Simulation summary

Au1 Rb1 (No. 225)
functional: DFT-HSE06
calculated E_gap: 2.77 eV